{"compound": "La5Sb3 (lanthanum antimonide)", "space_group": "P6_3/mcm", "system": "neutral H interstitial defect (H_i), supercell of 32 atoms, under lanthanum-rich conditions", "method": "LAK", "remark": "doubtful: it includes the strain energy of another functional's geometry", "defect formation energy [eV]": -1.11}
{"compound": "Ga5InAs6", "space_group": "P3m1", "system": "neutral In-on-Ga antisite (site 3 of 5), 36-atom cell, from the pure elements", "method": "AM05", "remark": "doubtful: it includes the strain energy of another functional's geometry", "defect formation energy [eV]": 0.32}
{"compound": "As1 Ga6 P5", "space_group": "P3m1", "system": "neutral vacancy on the P sublattice (VP) (site 3 of 5), 36-atom supercell, referenced to the pure elements", "method": "PBEsol", "remark": "doubtful", "defect formation energy [eV]": 3.37}
{"compound": "C1 Mo2 N2 Nb1", "space_group": "P-6m2", "system": "neutral vacancy on the Nb sublattice (VNb), 24-atom supercell, referenced to the pure elements", "method": "PBEsol", "defect formation energy [eV]": 2.96}
{"compound": "SnGeO4", "space_group": "Cmmm", "system": "neutral Sn-on-Ge antisite, 24-atom cell, from the pure elements", "method": "PET-OMAD-S+D3(BJ) (machine-learned potential)", "defect formation energy [eV]": 0.11}
{"compound": "post-perovskite calcium iridate", "system": "neutral vacancy on the O sublattice (VO) (5-fold site), 30-atom supercell, referenced to the pure elements", "method": "LDA", "remark": "doubtful: it includes the strain energy of another functional's geometry", "defect formation energy [eV]": 3.99}
{"compound": "InAl5As6", "space_group": "P3m1", "system": "neutral In-on-Al antisite (site 4 of 5), 48-atom cell, from the pure elements", "method": "PBEsol", "defect formation energy [eV]": 0.54}
{"compound": "YSc2N3 (yttrium scandium nitride)", "space_group": "P2/m", "system": "neutral vacancy on the N sublattice (VN) (site 3 of 4), 24-atom supercell, referenced to the pure elements", "method": "SevenNet-l3i5 (machine-learned potential)", "defect formation energy [eV]": 3.26}